Computed values

At the scalar-relativistic r2SCAN level, an isolated system of one neutral germanium atom and one neutral bismuth atom (lowest electronic state obtained, classical binary collision, repulsive part of the potential only, bismuth on germanium at rest, incident energy in the lab frame) (remark: not checked against measurements) shows a Sn(E = 388 eV) of 740 eV Å², a Sn(E = 1163 eV) of 1440 eV Å², a Sn(E = 3877 eV) of 2760 eV Å² and a Sn(E = 11632 eV) of 4540 eV Å².

At the scalar-relativistic r2SCAN level, an isolated system of one neutral palladium atom and one neutral rhenium atom (lowest electronic state obtained, classical binary collision, repulsive part of the potential only, rhenium on palladium at rest, incident energy in the lab frame) (remark: not checked against measurements) shows a Sn(E = 275 eV) of 629 eV Å², a Sn(E = 825 eV) of 1270 eV Å², a Sn(E = 2750 eV) of 2530 eV Å² and a Sn(E = 8249 eV) of 4310 eV Å².

According to scalar-relativistic r2SCAN, an isolated system of one neutral magnesium atom and one neutral krypton atom (lowest electronic state obtained, classical binary collision, repulsive part of the potential only, krypton on magnesium at rest, incident energy in the lab frame) (remark: not checked against measurements) has a Sn(E = 445 eV) of 559 eV Å², a Sn(E = 1334 eV) of 908 eV Å², a Sn(E = 4448 eV) of 1480 eV Å² and a Sn(E = 13343 eV) of 2010 eV Å².

According to scalar-relativistic r2SCAN, an isolated system of one neutral tin atom and one neutral gold atom (lowest electronic state obtained, classical binary collision, repulsive part of the potential only, gold on tin at rest, incident energy in the lab frame) (remark: not checked against measurements) has a Sn(E = 266 eV) of 718 eV Å², a Sn(E = 798 eV) of 1430 eV Å², a Sn(E = 2659 eV) of 2750 eV Å² and a Sn(E = 7978 eV) of 4630 eV Å².

According to scalar-relativistic r2SCAN, an isolated system of one neutral carbon atom and one neutral zinc atom (lowest electronic state obtained, classical binary collision, repulsive part of the potential only, zinc on carbon at rest, incident energy in the lab frame) (remark: not checked against measurements) has a Sn(E = 644 eV) of 342 eV Å², a Sn(E = 1933 eV) of 567 eV Å², a Sn(E = 6443 eV) of 901 eV Å² and a Sn(E = 19330 eV) of 1110 eV Å².

According to scalar-relativistic r2SCAN, an isolated system of one neutral hydrogen atom and one neutral argon atom (lowest electronic state obtained, classical binary collision, repulsive part of the potential only, hydrogen on argon at rest, incident energy in the lab frame) (remark: not checked against measurements) has a Sn(E = 103 eV) of 3.92 eV Å², a Sn(E = 308 eV) of 4.82 eV Å², a Sn(E = 1025 eV) of 4.45 eV Å² and a Sn(E = 3076 eV) of 3.45 eV Å².

According to scalar-relativistic r2SCAN, an isolated system of one neutral beryllium atom and one neutral bismuth atom (lowest electronic state obtained, classical binary collision, repulsive part of the potential only, beryllium on bismuth at rest, incident energy in the lab frame) (remark: not checked against measurements) has a Sn(E = 104 eV) of 23.2 eV Å², a Sn(E = 313 eV) of 38.5 eV Å², a Sn(E = 1043 eV) of 58.9 eV Å² and a Sn(E = 3129 eV) of 76.7 eV Å².

According to scalar-relativistic r2SCAN, an isolated pair of neutral Se and Zr atoms (lowest electronic state found, classical scattering by the repulsive part of the potential, Zr striking Se at rest, by laboratory energy) (remark: not checked against measurements) has a Sn(E = 216 eV) of 499 eV Å², a Sn(E = 647 eV) of 920 eV Å², a Sn(E = 2155 eV) of 1610 eV Å² and a Sn(E = 6465 eV) of 2580 eV Å².

At the scalar-relativistic r2SCAN level, an isolated system of one neutral yttrium atom and one neutral tin atom (lowest electronic state obtained, classical binary collision, repulsive part of the potential only, yttrium on tin at rest, incident energy in the lab frame) (remark: not checked against measurements) shows a Sn(E = 175 eV) of 462 eV Å², a Sn(E = 525 eV) of 855 eV Å², a Sn(E = 1749 eV) of 1580 eV Å² and a Sn(E = 5247 eV) of 2520 eV Å².

According to scalar-relativistic r2SCAN, an isolated system of one neutral hydrogen atom and one neutral titanium atom (lowest electronic state obtained, classical binary collision, repulsive part of the potential only, hydrogen on titanium at rest, incident energy in the lab frame) (remark: not checked against measurements) has a Sn(E = 102 eV) of 3.30 eV Å², a Sn(E = 306 eV) of 4.39 eV Å², a Sn(E = 1021 eV) of 4.54 eV Å² and a Sn(E = 3063 eV) of 3.65 eV Å².

According to scalar-relativistic r2SCAN, an isolated system of one neutral silicon atom and one neutral bromine atom (lowest electronic state obtained, classical binary collision, repulsive part of the potential only, silicon on bromine at rest, incident energy in the lab frame) (remark: not checked against measurements) has a Sn(E = 135 eV) of 190 eV Å², a Sn(E = 405 eV) of 320 eV Å², a Sn(E = 1351 eV) of 527 eV Å² and a Sn(E = 4054 eV) of 731 eV Å².

According to scalar-relativistic r2SCAN, an isolated system of one neutral rhodium atom and one neutral tungsten atom (lowest electronic state obtained, classical binary collision, repulsive part of the potential only, rhodium on tungsten at rest, incident energy in the lab frame) (remark: not checked against measurements) has a Sn(E = 156 eV) of 341 eV Å², a Sn(E = 468 eV) of 699 eV Å², a Sn(E = 1560 eV) of 1400 eV Å² and a Sn(E = 4679 eV) of 2380 eV Å².